Simulation summary

Compound, Symmetry, System, Theory, Remark, Result
rhombohedral BaTiO3, -, iridium incorporated on the barium sublattice, HSE06, "spin-orbit coupling matters here, and is left out; less sure for a partly filled d or f shell; the host's gap is unsure", transition level above valence band (+5/+4) 0.61 eV; transition level below conduction band (+5/+4) 3.55 eV
an adatom of F on free-standing monolayer 2H-WTe2, -, -, HSE06, one charge is never the lowest in HSE06 (negative U); such values missed their lab check, transition level above valence band (+1/0) 0.51 eV; transition level below conduction band (+1/0) 1.02 eV; transition level relative to the vacuum level (+1/0) -4.49 eV; transition level above valence band (0/-1) 0.47 eV; transition level below conduction band (0/-1) 1.06 eV; transition level relative to the vacuum level (0/-1) -4.53 eV
monoclinic ZrO2, -, "palladium incorporated on the zirconium sublattice, N↑ − N↓ equivalent to 1 μB at q = -1 and 0 μB at q = -2, higher-lying local minimum at q = -1", DD-r2SCAN, -, transition level above valence band (-1/-2) 2.26 eV; transition level below conduction band (-1/-2) 3.75 eV
Si, -, "aluminum-vacancy complex, most stable geometry for each charge state", HSE06, the spin is unsure, transition level above valence band (0/-1) 0.40 eV; pressure coefficient of the transition level's height above the valence band (0/-1) -21 meV/GPa; pressure coefficient of the transition level's depth below the conduction band (0/-1) 3 meV/GPa
interstitial Ti in amorphous Si4O5N2, -, average of the lowest-energy sites of the cells, HSE06 on r2SCAN geometries, not checked against measurements; a learned potential made the glass, transition level above valence band (+1/0) 2.76 eV
MgZnSe2, P-4m2, "Pb on Zn's site, an ordered alloy", G₀W₀@r2SCAN + r2SCAN+rVV10 relaxation energies, "spin-orbit coupling matters here, and is left out; the host's gap may be too narrow; not converged with the cell's size; not checked against measurements", transition level above valence band (+2/+1) 0.70 eV; transition level above valence band (+1/0) 1.28 eV
low quartz (SiO2), -, "pair made of germanium incorporated on the silicon sublattice and nitrogen incorporated on the oxygen sublattice, most stable geometry for each charge state", DD-r2SCAN, not checked against measurements, transition level above valence band (0/-1) 5.52 eV; pressure coefficient of the transition level's height above the valence band (0/-1) 13 meV/GPa; pressure coefficient of the transition level's depth below the conduction band (0/-1) 116 meV/GPa
GaN, -, "pair made of tin incorporated on the gallium sublattice and a nitrogen vacancy, most stable geometry for each charge state", HSE06, not checked against measurements, transition level above valence band (+2/+1) 2.54 eV; pressure coefficient of the transition level's height above the valence band (+2/+1) -12 meV/GPa; pressure coefficient of the transition level's depth below the conduction band (+2/+1) 50 meV/GPa
single-atom Cl adsorbate on the S face of unsupported Janus 2H MoSSe monolayer, -, -, r2SCAN+rVV10+SOC, such values missed their lab check, transition level above valence band (+1/0) 0.36 eV; transition level below conduction band (+1/0) 1.23 eV; transition level relative to the vacuum level (+1/0) -5.45 eV; transition level above valence band (0/-1) 1.18 eV; transition level below conduction band (0/-1) 0.42 eV; transition level relative to the vacuum level (0/-1) -4.63 eV
AlN, -, "tantalum incorporated on the aluminum sublattice, spin magnetic moments of 0 and 1 μB in charge states +2 and +1, respectively", HSE06, -, transition level above valence band (+2/+1) 3.35 eV; transition level below conduction band (+2/+1) 2.25 eV
monoclinic HfO2, P21/c, "pair made of lutetium incorporated on the hafnium sublattice and tantalum incorporated on the hafnium sublattice, most stable geometry for each charge state", HSEsol, its two charges lie on unlike sites or axes; not checked against measurements, transition level above valence band (0/-1) 4.84 eV; pressure coefficient of the transition level's height above the valence band (0/-1) 23 meV/GPa; pressure coefficient of the transition level's depth below the conduction band (0/-1) -12 meV/GPa
rhombohedral LaAlO3, -, carbon in an interstitial position, r2SCAN with HSE06 band edges, r2SCAN misplaces the host's 4f levels; a lower state may be missing; the host's gap may be too narrow, transition level above valence band (0/-1) 3.66 eV; transition level below conduction band (0/-1) 1.66 eV; transition level above valence band (-1/-2) 4.08 eV; transition level below conduction band (-1/-2) 1.24 eV
an extra Co atom in amorphous La2Hf2O7, -, mean over cells' lowest sites, DD-PBE0 on r2SCAN geometries, not checked against measurements; a learned potential made the glass; an electronic state is unsure, transition level above valence band (0/-1) 4.85 eV
ZnTe, -, palladium incorporated on the zinc sublattice, HSE06, "spin-orbit coupling matters here, and is left out; less sure for a partly filled d or f shell; a charge may not be stable", transition level above valence band (+1/0) 0.05 eV; transition level below conduction band (+1/0) 2.27 eV
MgAl2O4 spinel, Fd-3m, Ta on Mg's site, HSE06, "spin-orbit coupling matters here, and is left out; less sure for a partly filled d or f shell; the host's gap may be too narrow", transition level above valence band (+3/+2) 3.79 eV; transition level below conduction band (+3/+2) 3.39 eV; transition level above valence band (+2/+1) 4.54 eV; transition level below conduction band (+2/+1) 2.65 eV; transition level above valence band (+1/0) 6.05 eV; transition level below conduction band (+1/0) 1.13 eV
α-Al2O3, -, "nitrogen in an interstitial position, spin magnetic moments of 0 and 1 μB in charge states +3 and +2, respectively", DD-r2SCAN, the same atoms are lower as another defect, transition level above valence band (+3/+2) 2.24 eV; transition level below conduction band (+3/+2) 7.91 eV
monoclinic Al7BN8, Cm, "platinum incorporated on the aluminum sublattice, alloy with ordered site occupancy, 4b crystallographic site with 4 adjacent nitrogen atoms, 1.90 Å away on average", r2SCAN with HSE06 band edges, "spin-orbit coupling matters here, and is left out; less sure for a partly filled d or f shell; a charge may not be stable; an unsure finite-size correction; the host's gap may be too narrow", transition level above valence band (+3/+2) 0.20 eV; transition level below conduction band (+3/+2) 4.89 eV
GaAs, -, "tungsten incorporated on the gallium sublattice, spin magnetic moments of 2 and 1 μB in charge states +1 and 0, respectively", HISS, the spin is unsure; this method missed its lab check, transition level above valence band (+1/0) 1.07 eV; transition level below conduction band (+1/0) 0.64 eV
HfSiO4, I41/amd, "Fe on Hf's site, net spin 6 μB at charge 0 and 5 μB at charge -1", HISS, the spin is unsure; this method missed its lab check, transition level above valence band (0/-1) 1.17 eV; transition level below conduction band (0/-1) 7.04 eV
GaAl7N8, Cm, "Mn on Ga's site, an ordered alloy", HSE06, less sure for a partly filled d or f shell; the host's gap may be too narrow; this method missed its lab check, transition level above valence band (+2/+1) 0.68 eV; transition level below conduction band (+2/+1) 4.55 eV; transition level above valence band (+1/0) 1.24 eV; transition level below conduction band (+1/0) 3.99 eV; transition level above valence band (0/-1) 2.23 eV; transition level below conduction band (0/-1) 3.00 eV
4H-SiC, P63mc, "pair made of phosphorus incorporated on the carbon sublattice and phosphorus incorporated on the silicon sublattice, hexagonal C site plus cubic (k) Si site, M(q = +1) = 1 μ_B, M(q = 0) = 0 μ_B", HISS, one charge is never the lowest (negative U); this method missed its lab check, transition level above valence band (+1/0) 2.85 eV; transition level below conduction band (+1/0) 0.83 eV
free-standing pentagonal PdSe2 ML with As on one Se site, -, -, rev-vdW-DF2, such values missed their lab check, transition level above valence band (+1/0) -0.16 eV; transition level below conduction band (+1/0) 1.55 eV; transition level relative to the vacuum level (+1/0) -5.76 eV; transition level above valence band (0/-1) 0.88 eV; transition level below conduction band (0/-1) 0.51 eV; transition level relative to the vacuum level (0/-1) -4.71 eV
cubic In2O3, -, "carbon incorporated on the oxygen sublattice, spin magnetic moments of 1 and 0 μB in charge states +3 and +2, respectively", HISS, it has rearranged away from the named sites; a lower state was found; one charge is never the lowest (negative U); this method missed its lab check, transition level above valence band (+3/+2) 2.05 eV; transition level below conduction band (+3/+2) 1.49 eV
GaAl3P4, P-43m, "interstitial Mn, an ordered alloy", HSE06, a lower state may be missing; less sure for a partly filled d or f shell; this method missed its lab check, transition level above valence band (+2/+1) 1.44 eV; transition level below conduction band (+2/+1) 0.87 eV; transition level above valence band (+1/0) 2.05 eV; transition level below conduction band (+1/0) 0.25 eV
rhombohedral AlF3, -, bismuth incorporated on the aluminum sublattice, DD-RSH-CAM, "spin-orbit coupling matters here, and is left out; the carriers may be the host's own; a charge may not be stable; the host's gap may be too wide", transition level above valence band (+2/+1) 5.07 eV; transition level below conduction band (+2/+1) 10.46 eV
interstitial Pt in amorphous Si3N4, -, average of the lowest-energy sites of the cells, HSE06 on r2SCAN geometries, not checked against measurements; a learned potential made the glass; the guest binds to a flaw of the glass in some cells; charge or spin leaves the guest in some cells, transition level above valence band (0/-1) 3.02 eV
F_Se in a puckered GeSe single layer without substrate, -, -, r2SCAN+rVV10, the same atoms are lower as another defect; such values missed their lab check, transition level above valence band (0/-1) 0.76 eV; transition level below conduction band (0/-1) 0.85 eV; transition level relative to the vacuum level (0/-1) -4.23 eV
Si2CN4, Aea2, "vanadium (V, which isn't a vacancy) on C's site", r2SCAN with HSE06 band edges, not converged with the cell's size; less sure for a partly filled d or f shell; a charge may not be stable; the carriers may be the host's own; the host's gap may be too narrow; this method missed its lab check, transition level above valence band (+2/+1) 0.03 eV; transition level below conduction band (+2/+1) 5.74 eV
galena (PbS), Fm-3m, interstitial Ru, G₀W₀@r2SCAN + r2SCAN+rVV10 relaxation energies, "a lower state may be missing; spin-orbit coupling matters here, and is left out; less sure for a partly filled d or f shell; a charge may not be stable; not converged with the cell's size; not checked against measurements", transition level above valence band (+3/+2) 0.32 eV
YAl3N4, Cm, "Pd on Y's site, an ordered alloy", HSE06, less sure for a partly filled d or f shell; the host's gap may be too narrow, transition level above valence band (-1/-2) 2.85 eV; transition level below conduction band (-1/-2) 0.88 eV
interstitial W in amorphous Si2N2O, -, average of the lowest-energy sites of the cells, r²SCAN, not checked against measurements; a learned potential made the glass; the guest binds to a flaw of the glass in some cells; inside a band, transition level above valence band (+3/+2) -0.31 eV
C-type Sc2O3, -, phosphorus incorporated on the oxygen sublattice, DD-RSH-CAM, an unsure finite-size correction; the host's gap may be too wide; this method missed its lab check, transition level above valence band (+7/+5) 2.31 eV; transition level below conduction band (+7/+5) 4.97 eV